{"compound": "tetragonal Co4 Cr1 Ga3", "space_group": "P4/mmm, no. 123", "method": "r2SCAN meta-GGA", "ΔEf [eV per atom]": -0.12}